Calculated properties

Al₂PtRh (space group Cmmm) / r²SCAN+SOC / volume 13.8 Å3/atom
Mg₂Ba₂SeS₃ (space group Pmm2) / r²SCAN+D3(BJ)-ATM (remark: without LO-TO splitting) / highest optical phonon frequency at Γ 343 cm⁻¹
ordered GaTe₀.₅Se₀.₅ (space group P-6m2) / HSE06+D3 / volume 27.8 Å3/atom
AlSc₃ (space group Pm-3m) / mBEEF / ΔH_f -0.24 eV atom⁻¹
SiO2 (space group Ima2) / hybrid DFT (HSE06) / calculated band gap E_g 7.43 eV; vs expt.: SiO2 (phase not stated): band gap = 9.0 eV (indirect)
In₇As₂Sb₅ (space group R3m), -0.75% uniaxial deformation along [11-20] / DFT (PBEsol) / average strain perpendicular to the loading direction 0.233 %
TlNiCoMn (space group F-43m), using the MnCoNiSn cell parameters / DFT (r2SCAN) / lowest optical phonon frequency at Γ (imaginary shown as negative) 176.2 cm⁻¹
Ti3TaNb2W3Al3 (space group Imm2) / DFT (r2SCAN) / ρ 9.647 g/cm^3 / avg. NN distance r_NN 2.769 angstrom / length of lattice vector a 4.525 angstrom / unit-cell parameter b 13.57 angstrom / c-axis length 6.404 angstrom / avg. distance from Nb to its 8 NNs 2.772 angstrom